Calculated properties

optB88-vdW run on NaLaOSe (R3m), Cl substituting for Se (Cl_Se), 1 of 13 replaced (remark: doubtful: it includes the strain energy of another functional's geometry) finished: substitution energy = 0.09 eV